Simulation summary

1. wurtzite AlN (P63mc), C on Al's site, net spin 1 μB at charge 0 and 0 μB at charge -1: HISS (remark: such values missed their lab check) Franck–Condon shift dFC in charge state 0, from the geometry of charge state -1 1.83 eV, Huang–Rhys S of the final charge state 0 after a vertical transition at the geometry of charge state -1 36, effective phonon energy ħΩ in charge state 0, along the 0/-1 configuration coordinate 48 meV, Franck–Condon shift dFC in charge state -1, from the geometry of charge state 0 1.72 eV, Huang–Rhys S of the final charge state -1 after a vertical transition at the geometry of charge state 0 21, effective phonon energy ħΩ in charge state -1, along the 0/-1 configuration coordinate 80 meV
2. wurtzite ZnO, As_O, net magnetization 0 μB (q = +3), 1 μB (q = +2): HISS (remark: it has rearranged away from the named sites; the same atoms are lower as another defect; a lower electronic state was found; one charge is never the lowest (negative U); from an extrapolated curve; such values missed their lab check) Franck–Condon shift dFC in charge state +2, from the geometry of charge state +3 2.09 eV
3. 3C-SiC (F-43m), interstitial N, net spin 1 μB at charge +2 and 0 μB at charge +1: DFT-r2SCAN (remark: the spin is unsure; a lower electronic state was found; such values missed their lab check) Franck–Condon shift dFC in charge state +2, from the geometry of charge state +1 0.40 eV, Huang–Rhys S of the final charge state +2 after a vertical transition at the geometry of charge state +1 6.3, effective phonon energy ħΩ in charge state +2, along the +2/+1 configuration coordinate 57 meV, Franck–Condon shift dFC in charge state +1, from the geometry of charge state +2 0.45 eV, Huang–Rhys S of the final charge state +1 after a vertical transition at the geometry of charge state +2 6.6, effective phonon energy ħΩ in charge state +1, along the +2/+1 configuration coordinate 62 meV
4. beta-Si3N4, V_N–Ti_Si, N site, CN = 3 (Si), d_avg = 1.73 Å, M = 0 μB (q = +1), 1 μB (q = 0): DFT-HSE06 (remark: such values missed their lab check) Franck–Condon shift dFC in charge state +1, from the geometry of charge state 0 0.79 eV, Huang–Rhys S of the final charge state +1 after a vertical transition at the geometry of charge state 0 14, effective phonon energy ħΩ in charge state +1, along the +1/0 configuration coordinate 48 meV, Franck–Condon shift dFC in charge state 0, from the geometry of charge state +1 0.79 eV, Huang–Rhys S of the final charge state 0 after a vertical transition at the geometry of charge state +1 13, effective phonon energy ħΩ in charge state 0, along the +1/0 configuration coordinate 49 meV